At the DFT-r2SCAN level, Sn-119 Mossbauer data on Fe6HfSn6 (P6/mmm) shows an average Mössbauer isomer shift (IS) referenced to CaSnO3 or SnO2 of 1.73 mm/s.
According to DFT-HSE06, Rb4S4V (P42/nmc) has a theoretical VBM–CBM gap of 2.00 eV.